Calculated properties

Compound; Space group; Theory; Result
orthorhombic InTaO₄ (indium tantalate); Pnc2; HSE06; calculated band gap E_g 5.08 eV
orthorhombic MgTa₂S₄; Imm2; PBEsol; formation enthalpy -1.27 eV per atom